{"compound": "Zn₂SiO₄ glass", "system": "reaction Si-O + HCl → Si-Cl + H-O of one molecule with one Si-O bond, after reaction, 1.61 Å bond chosen as representative, attacked SiO_4 site, leaving O bound to 1 Si and 2 Zn at 108° and 143° to the reacting bond", "method": "r2SCAN+rVV10", "remark": "a learned potential made the glass; other bonds change too; the molecule falls apart with no barrier; the attacked bond doesn't fully break", "Si(attacked)–O(leaving) distance [Å]": 1.68, "r(Si_attacked–Cl_molecule) [Å]": 2.72, "separation of the migrating hydrogen from the molecule-derived chlorine [Å]": 3.68, "O(leaving)–H(transferred) distance [Å]": 0.97}
{"compound": "borophosphosilicate glass with a 3:2:14 molar ratio of boron to phosphorus to silicon (model composition Si₂₈B₆P₄O₇₅)", "system": "reaction Si-O + H2S → Si-SH + H-O of one molecule with one Si-O bond, precursor state, intact molecule beside a representative 1.61 Å bond in a 150° Si–O–Si bridge, target Si bound to 4 O, departing O to 2 Si", "method": "r2SCAN+rVV10", "remark": "the glass is a bond-switching model", "Si(attacked)–O(leaving) distance [Å]": 1.61, "r(Si_attacked–S_molecule) [Å]": 4.59, "separation of the migrating hydrogen from the molecule-derived sulfur [Å]": 1.34, "O(leaving)–H(transferred) distance [Å]": 4.03}
{"compound": "La₂Si₂O₇ glass", "system": "reaction Si-O + HF → Si-F + H-O of one molecule with one Si-O bond, product of attack on a representative 1.66 Å Si–O bond, attacked Si initially coordinated by 4 O, leaving O by 2 Si at 118° to that bond", "method": "r2SCAN+rVV10", "remark": "a learned potential made the glass; other bonds change too; the attacked bond doesn't fully break", "Si(attacked)–O(leaving) distance [Å]": 1.78, "r(Si_attacked–F_molecule) [Å]": 1.86, "separation of the migrating hydrogen from the molecule-derived fluorine [Å]": 2.15, "O(leaving)–H(transferred) distance [Å]": 1.02}